First-principles data

Crystal, Symmetry, System, Functional, Result
PdIn, P2_13, -, LDA, density of states within about 0.2 eV of the Fermi level 0.274 states/eV per atom
Ti5In, P-62m, -1% biaxial strain in the (0001) plane, MGGAC, density of states within about 0.2 eV of the Fermi level 0.714 states/eV per atom
SrCuAs, P6_3/mmc, -, LDA, density of states within about 0.2 eV of the Fermi level 0.107 states/eV per atom
TaAu, P4/nmm, -, GGA-PBEsol, density of states within about 0.2 eV of the Fermi level 0.769 states/eV per atom; mean Fermi velocity 5.153 10⁵ m/s
CdRh2Al, Fm-3m, -, mBEEF, density of states within about 0.2 eV of the Fermi level 0.308 states/eV per atom; mean Fermi velocity 7.257 10⁵ m/s
Mo2GaC, R3m, -, TPSS, density of states within about 0.2 eV of the Fermi level 0.539 states/eV per atom; mean Fermi velocity 4.431 10⁵ m/s
Al, P6/mmm, -, r2SCAN+rVV10, density of states within about 0.2 eV of the Fermi level 0.384 states/eV per atom; mean Fermi velocity 15.00 10⁵ m/s
hexagonal diamond Sn, -, -1.5% biaxial strain in the (0001) plane, GGA-PBEsol, "density of states within about 0.2 eV of the Fermi level 0.065 states/eV per atom; energy relative to the unstrained cell 5.568 meV/atom; mean in-plane stress, positive in tension -1.494 GPa"
Y2SiTe, P4/mmm, -, HSEsol, density of states within about 0.2 eV of the Fermi level 0.188 states/eV per atom; mean Fermi velocity 6.170 10⁵ m/s; shear modulus (Hill average) 40.26 GPa; Young's modulus (Hill average) 102.0 GPa; elastic constant C11 115.7 GPa; elastic constant C12 79.52 GPa
Sr2NiCuSb2, P-6m2, +1.2% biaxial strain in the (0001) plane, r2SCAN+rVV10, "density of states within about 0.2 eV of the Fermi level 0.618 states/eV per atom; energy relative to the unstrained cell 3.691 meV/atom; mean in-plane stress, positive in tension 1.802 GPa"
L12 TaIr3, Pm-3m, -, vdW-DF3-opt2, density of states within about 0.2 eV of the Fermi level 0.371 states/eV per atom; mean Fermi velocity 6.146 10⁵ m/s
ScFe, Pm-3m, -, r2SCAN+rVV10, density of states within about 0.2 eV of the Fermi level 1.482 states/eV per atom; mean Fermi velocity 3.021 10⁵ m/s; spin polarisation near the Fermi level -65.47 %; largest spin moment on one atom 2.624 μB